DFT results

r2SCAN gives IrNiZr in P6₃/mmc, No. 194 a 4d-projected electron count per Zr site in the occupied bands of 3.1, an occupied Zr 4d band center relative to the Fermi level of -3.08 eV, a 3d-projected electron count per Ni site in the occupied bands of 8.9, an occupied Ni 3d band center relative to the Fermi level of -1.98 eV, a 5d-projected electron count per Ir site in the occupied bands of 8.0 and an occupied Ir 5d band center relative to the Fermi level of -3.09 eV. r²SCAN+rVV10 predicts that ZrIBr2 in Ama2 has a 4d-projected electron count per Zr site in the occupied bands of 2.8, a 5p-projected electron count per I site in the occupied bands of 5.2, an occupied I 5p band centre relative to the VBM of -3.99 eV, a 4p-projected electron count per Br site in the occupied bands of 5.3 and an occupied Br 4p band centre relative to the VBM of -4.82 eV. r2SCAN predicts that vanadyl arsenate in Pna2₁, No. 33 has a 2p-projected electron count per O site in the occupied bands of 4.8 and an occupied O 2p band centre relative to the VBM of -2.46 eV. r2SCAN gives Hf3SiC2 in P63/mmc a 5d-projected electron count per Hf site in the occupied bands of 2.9, a 3p-projected electron count per Si site in the occupied bands of 2.8, an occupied Si 3p band center relative to the Fermi level of -3.02 eV, a 2p-projected electron count per C site in the occupied bands of 3.3 and an occupied C 2p band center relative to the Fermi level of -3.54 eV. r²SCAN+rVV10 predicts that Br₆CsRe in C2/c, No. 15 has a 5p-projected electron count per Cs site in the occupied bands of 6.0, an occupied Cs 5p band center relative to the Fermi level of -7.12 eV, a 5d-projected electron count per Re site in the occupied bands of 5.1, an occupied Re 5d band center relative to the Fermi level of -3.34 eV, a 4p-projected electron count per Br site in the occupied bands of 5.3 and an occupied Br 4p band center relative to the Fermi level of -2.25 eV. r²SCAN+U predicts that Bi₂CaMnO₆ in R3, No. 146 has a 2p-projected electron count per O site in the occupied bands of 5.0 and an occupied O 2p band centre relative to the VBM of -2.55 eV. r²SCAN+U+rVV10 gives Co₄(C₂O₄)(PO₄)₂·2H₂O in P2₁/c, No. 14 a 3p-projected electron count per P site in the occupied bands of 1.0, an occupied P 3p band centre relative to the VBM of -5.92 eV, a 2p-projected electron count per O site in the occupied bands of 5.0 and an occupied O 2p band centre relative to the VBM of -4.08 eV. r²SCAN+rVV10 predicts that O₂S₃Sb₃ in I4/mmm, No. 139 has a 5s-projected electron count per Sb site in the occupied bands of 1.8, an occupied Sb 5s band center relative to the Fermi level of -8.56 eV, a 5p-projected electron count per Sb site in the occupied bands of 1.7, an occupied Sb 5p band center relative to the Fermi level of -5.19 eV, a 2p-projected electron count per O site in the occupied bands of 4.9 and an occupied O 2p band center relative to the Fermi level of -5.44 eV. r2SCAN gives PbPd₂Pr₂ in P4/mbm, No. 127 a 6p-projected electron count per Pb site in the occupied bands of 2.8 and an occupied Pb 6p band center relative to the Fermi level of -2.21 eV. r2SCAN predicts that Sc₂Sn₃Zn₃ in Pmmm, No. 47 has a 5p-projected electron count per Sn site in the occupied bands of 3.2 and an occupied Sn 5p band center relative to the Fermi level of -3.62 eV. r2SCAN predicts that AuCa₆Pd₃ in P2₁/m, No. 11 has a 4d-projected electron count per Pd site in the occupied bands of 9.7, an occupied Pd 4d band center relative to the Fermi level of -2.86 eV, a 5d-projected electron count per Au site in the occupied bands of 9.8 and an occupied Au 5d band center relative to the Fermi level of -4.89 eV. r2SCAN gives Rb2Pb(OH)6 in R-3 a 2p-projected electron count per O site in the occupied bands of 5.0, an occupied O 2p band centre relative to the VBM of -1.80 eV, a 1s-projected electron count per H site in the occupied bands of 0.3 and an occupied H 1s band centre relative to the VBM of -4.56 eV. r2SCAN predicts that LiNbO₆Te in R3, No. 146 has a 4d-projected electron count per Nb site in the occupied bands of 2.5, an occupied Nb 4d band centre relative to the VBM of -3.60 eV, a 5s-projected electron count per Te site in the occupied bands of 0.6, an occupied Te 5s band centre relative to the VBM of -9.37 eV, a 5p-projected electron count per Te site in the occupied bands of 1.2 and an occupied Te 5p band centre relative to the VBM of -5.50 eV. r2SCAN predicts that Nb₃Ru₄Zn in P4/mmm, No. 123 has a 4d-projected electron count per Nb site in the occupied bands of 4.0, an occupied Nb 4d band center relative to the Fermi level of -3.57 eV, a 4d-projected electron count per Ru site in the occupied bands of 7.4, an occupied Ru 4d band center relative to the Fermi level of -3.28 eV, a 3d-projected electron count per Zn site in the occupied bands of 10 and an occupied Zn 3d band center relative to the Fermi level of -7.41 eV. r²SCAN+rVV10 gives C₁₃H₁₇NOS in P1̄, No. 2 a 2p-projected electron count per N site in the occupied bands of 3.1, an occupied N 2p band centre relative to the VBM of -5.67 eV, a 3p-projected electron count per S site in the occupied bands of 4.4 and an occupied S 3p band centre relative to the VBM of -1.33 eV. r²SCAN+U+rVV10 gives C₄F₆MoO₄ in P1̄, No. 2 a 4d-projected electron count per Mo site in the occupied bands of 4.4, an occupied Mo 4d band centre relative to the VBM of -1.40 eV, a 2p-projected electron count per C site in the occupied bands of 1.5, an occupied C 2p band centre relative to the VBM of -7.85 eV, a 2p-projected electron count per O site in the occupied bands of 4.6 and an occupied O 2p band centre relative to the VBM of -4.70 eV. r²SCAN+U gives Cl₆LaPuRb in P3̄1c, No. 163 a 4p-projected electron count per Rb site in the occupied bands of 6.0, an occupied Rb 4p band centre relative to the VBM of -12.79 eV, a 5d-projected electron count per La site in the occupied bands of 1.2, an occupied La 5d band centre relative to the VBM of -5.95 eV, a 4f-projected electron count per La site in the occupied bands of 0.2 and an occupied La 4f band centre relative to the VBM of -4.53 eV. r²SCAN+rVV10 predicts that K4Pu3HfTe8 in R-3m has a 3p-projected electron count per K site in the occupied bands of 6.0, an occupied K 3p band center relative to the Fermi level of -15.08 eV, a 6d-projected electron count per Pu site in the occupied bands of 2.0, a 5f-projected electron count per Pu site in the occupied bands of 5.5, an occupied Pu 5f band center relative to the Fermi level of -1.00 eV and a 5d-projected electron count per Hf site in the occupied bands of 2.6. r2SCAN predicts that CGaMn₃ in Pm3̄m, No. 221 has a 3d-projected electron count per Mn site in the occupied bands of 5.6, an occupied Mn 3d band center relative to the Fermi level of -3.06 eV, a 4s-projected electron count per Ga site in the occupied bands of 1.4, an occupied Ga 4s band center relative to the Fermi level of -7.39 eV, a 4p-projected electron count per Ga site in the occupied bands of 2.7 and an occupied Ga 4p band center relative to the Fermi level of -3.37 eV. r2SCAN gives Cs3RbRe2O8 in C2/m a 2p-projected electron count per O site in the occupied bands of 4.9 and an occupied O 2p band centre relative to the VBM of -5.05 eV. r²SCAN+rVV10 gives Bi₂Cs₄Zn in C222₁, No. 20 a 6p-projected electron count per Bi site in the occupied bands of 4.6 and an occupied Bi 6p band centre relative to the VBM of -0.93 eV. r2SCAN predicts that sodium hexafluoroniobate in R3̄, No. 148 has a 4d-projected electron count per Nb site in the occupied bands of 2.2, an occupied Nb 4d band centre relative to the VBM of -2.63 eV, a 2p-projected electron count per F site in the occupied bands of 5.5 and an occupied F 2p band centre relative to the VBM of -1.12 eV. r2SCAN gives Ba2Zn5Al3 in P-4m2 a 5p-projected electron count per Ba site in the occupied bands of 6.0, an occupied Ba 5p band center relative to the Fermi level of -13.38 eV, a 3d-projected electron count per Zn site in the occupied bands of 10, an occupied Zn 3d band center relative to the Fermi level of -7.32 eV, a 3p-projected electron count per Al site in the occupied bands of 2.8 and an occupied Al 3p band center relative to the Fermi level of -2.44 eV. r²SCAN+U predicts that Br₃Ce₃O₆Ta in P6₃/m, No. 176 has a 5d-projected electron count per Ce site in the occupied bands of 1.3, an occupied Ce 5d band center relative to the Fermi level of -4.01 eV, a 4f-projected electron count per Ce site in the occupied bands of 1.0, an occupied Ce 4f band center relative to the Fermi level of -0.86 eV, a 5d-projected electron count per Ta site in the occupied bands of 2.3 and an occupied Ta 5d band center relative to the Fermi level of -5.13 eV.